First-principles data

compound & case & functional & Hirshfeld atomic charge of Si [e] & Hirshfeld group charge of each methyl ligand [e] & q$_{Hirshfeld}$(hfac) [e] \\
\hline
gaseous SiMe3(hfac) & name: (hexafluoroacetylacetonato)trimethylsilane & ωB97X-D3(BJ) & 0.45 & -0.08 & -0.22 \\